DFT results

defect chalcopyrite zinc gallium telluride / r2SCAN / G-modulus: 22 GPa / E: 55 GPa
MgNb2O6 [Pbcn], (211) surface / r²SCAN+rVV10 / surface formation energy: 1.31 J/m^2
AlCdCuS$_3$ [Cm], point defect $\mathrm{Fe_{Al}}$ / the study of a defect (r²SCAN, along one configuration coordinate) / full width at half-maximum (FWHM) of the defect-related PL band at 300 K: 0.22 eV
Fe$_4$Ni(010) surface [Fmmm] / r2SCAN / surface formation energy: 2.40 J/m^2
CdHgO$_2$(31$\bar{1}$) surface [C2/m] / r2SCAN / surface formation energy: 0.56 J/m^2
Li$_3$Pt$_2$Y [P$\bar{3}$m1] / r2SCAN / G-modulus: 25 GPa / E: 68 GPa
BaCu$_3$Si$_2$(110) surface [Cmcm] / r2SCAN / work function Φ: 2.83 eV
Sr11CaCo6Si12O42 [P1] / r²SCAN+U / bulk elastic modulus: 96 GPa